First-principles data

AgZnPO4 [I-4] by DFT-PBEsol -> largest longitudinal piezoelectric stress constant 0.66 C/m², maximum longitudinal piezoelectric strain coefficient d 17.2 pC/N, largest longitudinal piezoelectric voltage constant (g_33,max) 198.6 mV m/N, largest shear piezoelectric strain coefficient in any orientation 53.7 pC/N, hydrostatic piezoelectric strain constant 0.0 pC/N, maximum thickness-extensional electromechanical coupling coefficient k_t² 6.6 %